DFT results

Compound	Space group	System	Method	Remark	Result
Co4PtAl5	P4/mmm	(110) surface, 5.9 Å film	HSE06 hybrid DFT	doubtful: the run may have ended in a false, metastable or unconverged electronic or spin state	work function Φ 4.64 eV
Cs₂GeBrCl₄I	I4mm	-	DFT (PBEsol)	-	transverse elastic wave velocity in the polycrystal 1.262 km s⁻¹; Debye temperature (elastic) 131.8 K